Calculated properties

When the Ta₂CuO₆(1 0 0) surface [P-1] (3.6 Å thin film) is calculated with r2SCAN+rVV10 (remark: not the ground state), the EA is 5.26 eV.

When the (010) surface of Sr2Sc2O5 [C2/m] (8.2 Å film) is calculated with r2SCAN+rVV10, the EA is 1.09 eV.

We ran HISS+SOC on the Tl₄HgS₂(1 0 0) surface [P-1] (3.9 Å thin film) and found that its EA is 3.18 eV.

We ran DFT (r2SCAN) on a (001)-oriented film of MgBaS₂ (thickness t ≈ 9 Å (ordered-cell indices), Pb substitution at the outermost Ba sites) and found that its EA is 3.60 eV.

When the (001) surface of CsO4Br [I41/amd] (11.1 Å film) is calculated with BLYP, the EA is 3.32 eV.

When the NbYN₂O(0 1 0) surface [Pmc2₁] (6.2 Å thin film) is calculated with hybrid DFT (HSE06), the EA is 3.41 eV.

We ran DFT (r2SCAN) on a (10-10) film of KCoCl3 (about 12 Å thick (on the ordered crystal's own axes), with Cs for the outermost K) and found that its EA is 3.40 eV.

When the Rb₂AsOF₅(1 0 0) surface [I4mm] (8.9 Å thin film) is calculated with PBEsol+D3(BJ), the EA is 2.43 eV.

When a (10-10)-oriented film of SnPbS₂ (approximately 8 Å thick, {211} in cubic notation) is calculated with mBEEF, the EA is 4.04 eV.

When the (100) surface of TiVC [I-4m2] (4.1 Å film) is calculated with r2SCAN+rVV10, the EA is 3.69 eV.

We ran rev-vdW-DF2 on an atomically thin sheet of Ag₂TeCl₆ [R-3] (2 ML) and found that its EA is 4.69 eV.

We ran OFR2 on the (110) surface of Ca2Ge3O8 [C2/m] (15.4 Å film) and found that its EA is 3.40 eV.

When the (010) surface of K2HOBr [P21/m] (6.3 Å film) is calculated with DFT (LDA), the EA is 1.82 eV.

When the ZnCd₂S₂Te(0 1 0) surface [Imm2] (8.4 Å thin film) is calculated with hybrid DFT (HSE06), the EA is 3.83 eV.

When the (110) surface of AuGaTe3 [P-1] (13.3 Å film) is calculated with mTASK, the EA is 5.03 eV.

We ran hybrid DFT (HSE06) on an atomically thin sheet of Ge₂O₃ [R-3] (2 ML) and found that its EA is 2.00 eV.

We ran DFT-PBEsol on a sheet of AuPS2 (remark: doubtful) and found that its EA is 4.00 eV.

We ran DFT-PBEsol on the (010) surface of KCl2 [C2/m] (8.7 Å film) and found that its EA is 4.23 eV.

When the Pb₂MgSSe₂(0 1 0) surface [Imm2] (8.8 Å thin film) is calculated with HISS, the EA is 3.28 eV.

We ran MGGAC on the (110) surface of InBN2 [I-42d] (6.3 Å film) and found that its EA is 3.91 eV.

When the SnGeBi₂Se₅(0 1 0) surface [Cm] (5.8 Å thin film) is calculated with rSCAN, the EA is 3.48 eV.

We ran TM on the PdBaCl₄(0 1 0) surface [Pbcn] (18.6 Å thin film) and found that its EA is 4.09 eV.

When the VOF(0 0 1) surface [P4₁2₁2] (7.6 Å thin film) is calculated with HSE12 (remark: doubtful: this k-mesh is coarse for a metal), the EA is 2.67 eV.

We ran r2SCAN+D3(BJ)-ATM+SOC on the (001) surface of CuPtBiS3 [P212121] (6.2 Å film) and found that its EA is 4.33 eV.